First-principles data

With RPBE ΔSCF on r²SCAN+rVV10 geometries, we obtain for a surface Ta atom (bonded to 10 Ta, and to Cl and Ti of the adsorbate; 0.1 Å above the adsorbate-free surface's top heavy atom; one of 2 alike) beside the adsorbed product of the step TiCl3* → TiCl2* + Cl* (earlier: TiCl4 dissociates at its bond to Cl) on clean Ta(110) (θ = 0.81 nm⁻²) (remark: its lab check passed, but had no case like this; may be in another magnetic state; the product may have lower forms) a Ta 4f7/2 BE (vs. EF, one-point calibration to experiment) of 22.06 eV and a Ta 4f7/2 CLS relative to the substrate component of 0.50 eV.